Computed values

Formula  System  Functional  Remark  Result
amorphous indium tin oxide (In:Sn = 9:1 in atomic ratio) with interstitial hydrogen  mean over samples  HSE06 + transition-state theory with r²SCAN prefactors  a learned potential made the glass; the activation energy is too high, to judge by measurements on In-Ga-Zn oxides  E$_a$ from an Arrhenius fit of the defect diffusivity over 100–400 °C, charge state +1 1.16 eV
amorphous indium titanium oxide (In:Ti = 5:1 in atomic ratio) with interstitial hydrogen  S2 (155-atom structural model)  HISS + transition-state theory with r²SCAN prefactors  a learned potential made the glass; the activation energy is too high, to judge by measurements on In-Ga-Zn oxides  E$_a$ from an Arrhenius fit of the defect diffusivity over 100–400 °C, charge state +1 1.65 eV; log10 of the diffusion prefactor in cm²/s (charge +1, 100 to 400 °C) 0.0
hydrogen interstitial (H_i) in a-In-Ga-Mg-O with In:Ga:Mg = 1:1:1  S3 (154-atom structural model)  HSE06 (relaxed in HSE06) + transition-state theory with r²SCAN prefactors  a learned potential made the glass; the activation energy is too high, to judge by measurements on In-Ga-Zn oxides  E$_a$ from an Arrhenius fit of the defect diffusivity over 100–400 °C, charge state +1 1.49 eV; log10 of the diffusion prefactor in cm²/s (charge +1, 100 to 400 °C) -1.0
an O vacancy in amorphous In-Ga-Zn oxide (In:Ga:Zn = 1:2:1)  171-atom sample no. 3  HISS + transition-state theory with r²SCAN prefactors  a learned potential made the glass; not checked against measurements; corrected for the glass's own relaxation  E$_a$ from an Arrhenius fit of the defect diffusivity over 100–400 °C, charge state +2 1.45 eV; log10 of the diffusion prefactor in cm²/s (charge +2, 100 to 400 °C) -3.2